wurtzite Al<sub>0.67</sub>Sc<sub>0.33</sub>N(0001) thin-film capacitor with its top and bottom Pt(111) electrodes shorted together, 8 cation planes thick, ordered alloy with zigzag chains of the rarer cation, fcc Pt strained to fit the film, abrupt single-domain model, polarized from bottom to top, with one added N atom in the top electrode, one per 55 Å², neutral cell by PBEsol with a finer k-mesh on r2SCAN+rVV10 geometries (remark: not checked against measurements) -> E<sub>f</sub> of the added N vs. N<sub>2</sub> at 0 K (uncorrected) 0.69 eV
gas-phase dissociation MgCpCl → MgCl + Cp by CCSD(T)//ωB97X-D3(BJ) (remark: not checked against measurements) -> bond dissociation energy D_0 3.66 eV
rock-salt magnesium monoxide, Sc on the Mg site complexed with B on the Mg site, Q = -1, S = 1/2, point group ~Cs by DD-PBE0 on HSE06 geometries -> spin population summed over all B atoms 0.59 electrons, spin population summed over all Mg atoms 0.06 electrons, spin population summed over all O atoms 0.23 electrons, spin population summed over all Sc atoms 0.12 electrons
OsAl [Pm-3m], Ti diffusion via vacancies, starting from Ti_Os + V_Os, lowest-energy pair with Ti moved to the Al site by PBEsol on r2SCAN geometries (remark: the same calculation in r2SCAN missed its lab check; an upper bound) -> E<sub>a</sub> for diffusion at constant c<sub>v</sub> 2.75 eV
MgAl2O4 spinel [Fd-3m], interstitial Si, with the pure elements as reservoirs by r2SCAN with HSE06 band edges (remark: a lower state may be missing; the guest may have taken a host atom's site; an unsure finite-size correction; not checked against measurements) -> defect formation enthalpy with the Fermi energy at midgap 4.22 eV, stable charge state q at midgap E<sub>F</sub> 4 e
β-Ga<sub>2</sub>O<sub>3</sub> (010) surface without adsorbates, F atom (bonded to Ga of the surface) of reacted hexafluorobutadiene (split into F (on Ga) and C4F5 (on Ga and O)), surface coverage 0.73 nm⁻² by PBEsol ΔSCF on r2SCAN+rVV10 geometries (remark: its lab check passed, but had no case like this; the surface is metastable, as it has a lower form; other products may be lower) -> F 1s binding energy (referenced to the vacuum level of the adsorbate-free surface, calibrated to one measured line) 689.88 eV
low-density amorphous form of SiO<sub>2</sub>, reaction Si-O + H2 → Si-H + H-O of one molecule with one Si-O bond, at one Si–O–Si linkage of 134°, 1.64 Å breaking bond selected for a low-energy final state, target Si bonded to 4 O, leaving O to 2 Si by r2SCAN on r2SCAN+rVV10 geometries (remark: the same calculation in r2SCAN+rVV10 missed its lab check on reaction energies; the glass is a bond-switching model) -> overall reaction energy from the free gas molecule and guest-free glass to the product (negative if downhill) 0.51 eV
Rh(100) with adsorbed SiH<sub>2</sub>Cl<sub>2</sub> by detailed balance with unit sticking on r2SCAN+rVV10//rev-vdW-DF2 (remark: the same calculation in rev-vdW-DF2 missed its lab check on binding energies; some starts fell apart, so it may be short-lived) -> log10 k<sub>des</sub> (s⁻¹) at 200 °C 7.1, log10 k<sub>des</sub> (s⁻¹) at 300 °C 8.6, log10 k<sub>des</sub> (s⁻¹) at 400 °C 9.6
wurtzite gallium mononitride [P6<sub>3</sub>mc], Be interstitial complexed with Mn on the Ga site, charge +1, spin 5/2, about Cs symmetry, nucleus: Ga with 4 N at 1.91 to 1.96 Å, 3.18 Å from the atom with the most spin, mean of 2 alike by PBEsol on HSE06 geometries -> ⁶⁹Ga quadrupolar coupling constant C<sub>Q</sub> 9.22 MHz, integrated spin magnetization in the atom's Voronoi volume 0.013 electrons
Mg at the coincidence interface of Mo(110) with N-terminated wurtzite AlN(000-1), substituting on the most open Mo site, one solute atom per 0.84 nm², matched at 6:5 surface cells, rotated by 19.5°, AlN strained by 1.4% and -0.6% by r²SCAN (remark: not checked against measurements; an idealized interface, with no sites tried inside the AlN) -> segregation energy ΔE<sub>seg</sub> from a bulk Mo substitutional site (negative if bound) 0.06 eV
vacancy-compensated, anion-doped Pca2₁ HfO<sub>2</sub> with N on 3.12% of anion sites and 1.56% of O sites empty, (111) film, in-plane strain 0% (biaxial), Hf<sub>32</sub>O<sub>61</sub>N<sub>2</sub> cell, uniform P → −P via Pbcm, O ions crossing cation planes by PBEsol (remark: the same calculation in r2SCAN+rVV10 missed its lab check; real films switch at far lower fields) -> E<sub>c</sub>,int from the path's maximum slope, forward direction 20.4 MV/cm, intrinsic coercive field from the maximum slope of the switching path, backward 19.6 MV/cm
elementary step RuCl4* + B* ⟶ RuCl3* + BCl* on B-precovered Ru(0001) at 23.6 B per nm², cell cross-section 1.02 nm^2 by harmonic transition-state theory on rev-vdW-DF2 (remark: this method missed its lab check on clean surfaces' barriers; the surface itself rearranges; a bond is so stretched that an adsorbate may be little more than its pieces; an adsorbed state may be short-lived; the layer has a lower arrangement that the search missed; the barrier may be far too high, as the path may not begin at the reactant's lowest pose; the search may have missed a lower arrangement of the layer; the barrier may be far too high, as the top wasn't joined to the reactant; the barrier may be too low, as DFT didn't follow the whole path; no saddle, as the path falls straight to the products; may be too fast, as any rise to the separated fragments isn't counted) -> log10 of the forward rate constant in site⁻¹ s⁻¹ at 200 °C and unit coverages 5.0, log10 of the forward rate constant in site⁻¹ s⁻¹ at 300 °C and unit coverages 6.5, log10 of the forward rate constant in site⁻¹ s⁻¹ at 400 °C and unit coverages 7.5
gaseous InCl2(NMe2), name: dichloro(dimethylamido)indium by binary-encounter-Bethe (BEB) theory on G0W0 levels//ωB97X-D3(BJ) (remark: not checked against measurements) -> total electron impact ionisation cross-section at 70 eV 19.1 Å², total electron impact ionisation cross-section at 100 eV 18.6 Å², total electron impact ionisation cross-section at 200 eV 14.8 Å², total electron impact ionisation cross-section at 500 eV 8.82 Å², total electron impact ionisation cross-section at 1000 eV 5.38 Å²
diamond cubic elemental silicon, Co interstitial complexed with a substitutional Zn dopant, most stable configuration of each charge state by r²SCAN (remark: the spin is unsure) -> relaxation volume for q = +1, E<sub>F</sub> at the VBM 3.0 Å³, trace of the relaxation volume tensor for q = +1, E<sub>F</sub> at the CBM 0.2 Å³, gradient of formation energy against tensile biaxial strain, (001) plane, charge +1, p-type limit (E<sub>F</sub> at VBM) -23 meV/%, minimum ∂E<sub>form</sub>/∂ε over orientations, uniaxial tension along [110] with lateral relaxation, charge state +1, Fermi level at E<sub>v</sub> -50 meV/%, maximum strain derivative of the defect formation energy over orientations, uniaxial tension along [110], charge state +1, Fermi level at the VBM 28 meV/%
cubic AlN (110) slab model (rock salt, Fm-3m, 10 cation layers, no substrate), cell: 2×2, cell area: 46 Å², HF uptake: 2 per face per cell by r2SCAN+rVV10 (remark: not checked against measurements; sensitive to the arrangement of H; the k-mesh can miss a band edge) -> E<sub>vac</sub> − E<sub>CBM</sub>(bulk) averaged over both faces -0.30 eV
TiSi<sub>2</sub> (titanium disilicide) [Cmcm], freestanding 0.71 nm (001) film, number of atomic layers N = 4 by PBEsol on rescaled r2SCAN geometries -> density of states at the Fermi level 0.517 states/(eV atom)